Calculated properties

Within HSE12, a (101̄0)-oriented hexagonal Ca₃Bi₂Sb surface [#193] (film thickness 21.5 Å) (remark: doubtful: it includes the strain energy of another functional's geometry) is found to have a γ_surf of 0.6 J/m².

Within r²SCAN, the (010) surface of Ag3GaAl2 [Pmmn] (8.7 Å film) is found to have a γ_surf of 1.0 J/m².

Within GGA-PBEsol, a (100)-oriented tetragonal Rb₂PdH₄ surface [#136] (film thickness 11.6 Å) is found to have a γ_surf of 0.2 J/m².

a (110)-oriented tetragonal La₂AsTe surface [#123] (film thickness 6.3 Å) was studied in r2SCAN+SOC, where its γ_surf equals 0.5 J/m².

a (112̄0)-oriented rhombohedral MgHg₂Zn₂Te₅ surface [#160] (film thickness 6.7 Å) was studied in GGA-PBEsol, where its γ_surf equals 0.3 J/m².

a (100)-oriented monoclinic Au₉Sn surface [#12] (film thickness 9.3 Å) was studied in GGA-PBEsol, where its γ_surf equals 1.1 J/m².

The (010) surface of Fe5Ga [C2/m] (8.0 Å film) was studied in MACE-MPA-0 (machine-learned potential), where its γ_surf equals 2.1 J/m².

Within BEEF-vdW, a (101)-oriented tetragonal Lu₂Cu₂In surface [#127] (film thickness 9.8 Å) (remark: doubtful: it includes the strain energy of another functional's geometry) is found to have a γ_surf of 1.3 J/m².

a (101̄0)-oriented hexagonal Ti₃Ir₂In₃ surface [#189] (film thickness 19.0 Å) was studied in BEEF-vdW (remark: doubtful: it includes the strain energy of another functional's geometry), where its γ_surf equals 1.7 J/m².

Within SevenNet-l3i5 (machine-learned potential), a (100)-oriented orthorhombic Cu₂SiTe₃ surface [#44] (film thickness 4.2 Å) is found to have a γ_surf of 0.3 J/m².

Within GGA-PBEsol, the (100) surface of Ti2VPd8 [C2/m] (13.1 Å film) is found to have a γ_surf of 2.3 J/m².

Within WC, a (010)-oriented monoclinic CuP₄ surface [#14] (film thickness 9.7 Å) (remark: doubtful: it includes the strain energy of another functional's geometry) is found to have a γ_surf of 0.7 J/m².

Within MS2, the (010) surface of RbBeCl3 [Cmc21] (20.6 Å film) (remark: doubtful: it includes the strain energy of another functional's geometry) is found to have a γ_surf of 0.1 J/m².

a (110)-oriented tetragonal TiNiAg surface [#107] (film thickness 8.9 Å) was studied in LDA (remark: doubtful: it includes the strain energy of another functional's geometry), where its γ_surf equals 2.1 J/m².

Within PET-OMat-S (machine-learned potential), a (010)-oriented orthorhombic MoCS surface [#36] (film thickness 20.2 Å) is found to have a γ_surf of 0.5 J/m².

a (100)-oriented tetragonal Cs₂TiClBr₅ surface [#107] (film thickness 3.7 Å) was studied in HSE06, where its γ_surf equals 0.1 J/m².

The (001) surface of Ba2Pb [Pnma] (21.2 Å film) was studied in r2SCAN+rVV10, where its γ_surf equals 0.8 J/m².

a (100)-oriented monoclinic Fe₂Ni₅ surface [#12] (film thickness 15.0 Å) was studied in GGA-PBEsol, where its γ_surf equals 2.6 J/m².

a (010)-oriented marcasite-type cobalt diselenide surface (film thickness 14.3 Å) was studied in HSE06 (remark: doubtful: it includes the strain energy of another functional's geometry), where its γ_surf equals 0.3 J/m².

a (101̄0)-oriented hexagonal ScPd₆Sn₂ surface [#189] (film thickness 6.5 Å) was studied in SCAN+rVV10 (remark: doubtful: it includes the strain energy of another functional's geometry), where its γ_surf equals 1.4 J/m².

Within PET-OMat-S (machine-learned potential), the (110) surface of YbAu2 [I4/mmm] (7.8 Å film) is found to have a γ_surf of 0.8 J/m².

a (010)-oriented monoclinic PtSeTe surface [#11] (film thickness 9.8 Å) was studied in r²SCAN (remark: doubtful: it includes the strain energy of another functional's geometry), where its γ_surf equals 0.9 J/m².

a (112̄0)-oriented hexagonal Be₂Hf surface [#191] (film thickness 15.1 Å) was studied in LDA (remark: doubtful: it includes the strain energy of another functional's geometry), where its γ_surf equals 2.8 J/m².

Within GGA-PBEsol, the (10-10) surface of Hg2NbF6 [P-31m] (4.3 Å film) is found to have a γ_surf of 0.3 J/m².

Within LDA, the (0001) surface of Sc4Co2Au [R-3m] (21.3 Å film) (remark: doubtful: it includes the strain energy of another functional's geometry) is found to have a γ_surf of 1.4 J/m².

Within HSE12s, a (100)-oriented orthorhombic MgZn₃O₄ surface [#63] (film thickness 7.8 Å) (remark: doubtful: it includes the strain energy of another functional's geometry) is found to have a γ_surf of 3.3 J/m².

Within r²SCAN, a (100)-oriented tetragonal Y₂ScTe₂ surface [#127] (film thickness 12.0 Å) is found to have a γ_surf of 0.9 J/m².

Within MACE-MPA-0 (machine-learned potential), a (001)-oriented tetragonal CaPd₄P₂ surface [#136] (film thickness 9.2 Å) is found to have a γ_surf of 1.1 J/m².

Within r²SCAN, the (0001) surface of RuRh3 [P63/mmc] (8.6 Å film) is found to have a γ_surf of 2.3 J/m².

Within GGA-PBEsol, the (11-20) surface of Cd2Zn2Se3Te [R3m] (6.3 Å film) is found to have a γ_surf of 0.4 J/m².

a (112̄0)-oriented rhombohedral ZrTi₂VN₄ surface [#166] (film thickness 6.0 Å) was studied in HSE06 (remark: doubtful: it includes the strain energy of another functional's geometry), where its γ_surf equals 2.6 J/m².

a (010)-oriented orthorhombic Be₂CdSe₃ surface [#43] (film thickness 5.8 Å) was studied in PBEsol+D3 (remark: doubtful: it includes the strain energy of another functional's geometry), where its γ_surf equals 0.8 J/m².